{"compound": "Br3 Cd1 Cl1 K2", "space_group": "Cm", "method": "GGA-PBEsol", "bulk modulus B0 [GPa]": 16}
{"compound": "In5 Pd2 Sr1", "space_group": "Immm", "method": "SevenNet-0 (machine-learned potential)", "ΔHf [eV/atom]": -0.47}
{"compound": "Ag4 Br5 Na1", "space_group": "I4/mmm", "system": "+0.8% (001) biaxial strain", "method": "HSE06", "(001) out-of-plane strain [%]": -0.775}
{"compound": "Cl1 N2 Sr2", "space_group": "C2/c", "system": "(001) biaxial strain, ε∥ = -3%, ε⊥ = 0", "method": "MACE-MPA-0 (machine-learned potential)", "lowest optical phonon frequency at Γ (imaginary shown as negative) [cm⁻¹]": 86.79}
{"compound": "Pt2 Rh1 Sc1", "space_group": "P4/mmm", "system": "-1% uniaxial strain parallel to [100]", "method": "PET-OMat-S (machine-learned potential)", "cell volume per atom [Å^3/atom]": 15.7}
{"compound": "Cd1 Mg2 S5 Zn2", "space_group": "I-4m2", "system": "+3% (001) biaxial strain", "method": "GGA-PBEsol", "cell volume per atom [Å^3/atom]": 21.9}
{"compound": "Be1 S4 Zn3", "space_group": "R3m", "system": "+1.6% uniaxial strain parallel to [1-100]", "method": "HSE06", "theoretical band gap Eg [eV]": 3.76}
{"compound": "Au1 Ni2 Sn2", "space_group": "P3m1", "method": "r²SCAN", "lattice parameter along the a axis [Å]": 4.288, "c lattice constant [Å]": 5.311, "crystal density [g/cm^3]": 10.84, "average nearest-neighbour interatomic distance [Å]": 2.579, "shortest Ni–X distance (X in the first shell) [Å]": 2.501, "maximum distance from Ni to its first-shell neighbors [Å]": 2.828}
{"compound": "Pd4AuSn", "space_group": "C2/m", "system": "+1.5% uniaxial strain along [001], other dimensions held", "method": "HSE06", "remark": "without LO-TO splitting", "highest-frequency Γ mode without LO–TO splitting [cm⁻¹]": 193}
{"compound": "Mg2SeTe", "space_group": "I-42d", "system": "+1.2% biaxial strain in the (001) plane", "method": "vdW-DF-cx", "cell volume per atom [Å^3/atom]": 30.5}
{"compound": "In1 Mg1 N1 Sc2", "space_group": "P4/mmm", "method": "GGA-PBEsol", "remark": "doubtful", "ρab (phonon-limited, 300 K) [μΩ cm]": 37.51, "c-axis resistivity due to electron-phonon scattering at room temperature [μΩ cm]": 44.88, "electron-phonon mass enhancement parameter λ": 0.079, "electron mean free path λ (300 K) [nm]": 24.29}
{"compound": "Ga4 Hg1 Sb4 Te1", "space_group": "R3m", "system": "-2% uniaxial strain parallel to [11-20]", "method": "HSE06", "theoretical band gap Eg [eV]": 0.45}
{"compound": "Ge1 Ru1", "space_group": "R-3m", "method": "r²SCAN", "cell volume per atom [Å^3/atom]": 16.0}
{"compound": "C1 In1 Ti1 V1", "space_group": "P-6m2", "method": "HSE06", "cell volume per atom [Å^3/atom]": 14.0}
{"compound": "ScRhCuZn", "space_group": "F-43m", "method": "HSE06", "remark": "without LO-TO splitting", "highest-frequency Γ mode without LO–TO splitting [cm⁻¹]": 245}
{"compound": "I2 Sn1", "space_group": "P3m1", "system": "constrained to the PbI2 lattice", "method": "LDA", "theoretical band gap Eg [eV]": 1.66, "expt.": "unstrained I2 Sn1 (C2/m): band gap = 2.4 eV"}
{"compound": "In1 Te1 Zn5", "space_group": "P4/mmm", "method": "WC", "theoretical band gap Eg [eV]": 0.00}
{"compound": "Cd1 O6 Zn5", "space_group": "C222", "method": "r²SCAN", "ΔHf [eV/atom]": -1.53}
{"compound": "S1 Se5 Sn3", "space_group": "P3m1", "method": "rVV10", "remark": "doubtful: the gap is so narrow that the bands may be inverted", "CBM effective mass [m_e]": 0.27}
{"compound": "Co1 F6 Fr1", "space_group": "R-3", "system": "constrained to the FrRhF6 lattice", "method": "r²SCAN", "magnetization M [μB per atom]": 0.25}
{"compound": "Pd3 Ti1 Zn2", "space_group": "P4/mmm", "method": "vdW-DF-C09", "average DOS within approximately ±0.4 eV of the Fermi level [states/eV per atom]": 0.549, "largest on-site spin moment [μB]": 0.046}
{"compound": "Au1 Mo1 Pt2", "space_group": "P4/mmm", "method": "HSE12s", "average DOS within approximately ±0.2 eV of the Fermi level [states/eV per atom]": 0.457, "mean Fermi speed [10⁵ m/s]": 6.051, "modulus of rigidity (Hill average) [GPa]": 81.17, "E_Hill [GPa]": 217.9, "elastic modulus C11 [GPa]": 374.7, "elastic modulus C12 [GPa]": 135.5}
{"compound": "K1 Na2 P1", "space_group": "Pmmn", "method": "PET-OMAD-S (machine-learned potential)", "remark": "without LO-TO splitting", "highest-frequency Γ mode without LO–TO splitting [cm⁻¹]": 230}
{"compound": "Co9 Ir1 Ni2", "space_group": "P-62m", "method": "HSE06", "remark": "doubtful: the run may have ended in a false, metastable or unconverged electronic or spin state", "cell volume per atom [Å^3/atom]": 11.4}